| Crystal | Space group | Theory | Spectral width of the transparent region above the lowest plasmon frequency [eV] | Spectral width of the hyperbolic region [eV] | C* value in CIELAB colour space | CIE 1976 lightness (L*) | CIELAB a* | CIELAB yellow-blue coordinate b* |
|---|---|---|---|---|---|---|---|---|
| Bi₂Ca₁₁O₁₁ | Pmna, orthorhombic | r2SCAN | 0.00 | 0.56 | 26 | 66 | 3 | 26 |
| Y2NF2 | P-3m1 | r2SCAN+D4 | 0.28 | 1.67 | 39 | 66 | 17 | 36 |